First-principles data

1. CaNb2O4 (Pbcm): Boltzmann equation in r2SCAN proportion of κL due to wave-like phonon tunnelling at room temperature (Boltzmann equation, r2SCAN) 1.34 %, max/min LTC anisotropy at room temperature (DFT-r2SCAN + BTE) 3.01, minimum principal component of κph(300 K) from the BTE at the r²SCAN level 11.44 W m⁻¹ K⁻¹, mean relative phonon linewidth at room temperature (BTE, r2SCAN) 0.55 %, mean phonon thermal conductivity at room temperature calculated with the r2SCAN functional 25.95 W m⁻¹ K⁻¹
2. AgCuZnSiTe4 (I-4): Boltzmann equation in r2SCAN+rVV10 proportion of κL due to wave-like phonon tunnelling at room temperature (Boltzmann equation, r2SCAN) 3.01 %, max/min LTC anisotropy at room temperature (DFT-r2SCAN + BTE) 1.27, minimum principal component of κph(300 K) from the BTE at the r²SCAN level 2.34 W m⁻¹ K⁻¹, mean relative phonon linewidth at room temperature (BTE, r2SCAN) 2.00 %, κl,avg (300 K, phonon BTE, r2SCAN) 2.76 W m⁻¹ K⁻¹
3. CrVO4-type InPO4 (Cmcm): Boltzmann equation in r2SCAN proportion of κL due to wave-like phonon tunnelling at room temperature (Boltzmann equation, r2SCAN) 2.09 %, max/min LTC anisotropy at room temperature (DFT-r2SCAN + BTE) 1.82, minimum principal component of κph(300 K) from the BTE at the r²SCAN level 7.58 W m⁻¹ K⁻¹, mean relative phonon linewidth at room temperature (BTE, r2SCAN) 1.70 %, κl,avg (300 K, phonon BTE, r2SCAN) 10.26 W m⁻¹ K⁻¹, r²SCAN κl,avg at room temperature and grain size d = 20 nm 3.65 W m⁻¹ K⁻¹
4. NaZn2InTe4 (I-42m): Boltzmann equation in r2SCAN+rVV10 proportion of κL due to wave-like phonon tunnelling at room temperature (Boltzmann equation, r2SCAN) 4.70 %, max/min LTC anisotropy at room temperature (DFT-r2SCAN + BTE) 1.26, minimum principal component of κph(300 K) from the BTE at the r²SCAN level 1.45 W m⁻¹ K⁻¹, mean relative phonon linewidth at room temperature (BTE, r2SCAN) 2.10 %, κl,avg (300 K, phonon BTE, r2SCAN) 1.70 W m⁻¹ K⁻¹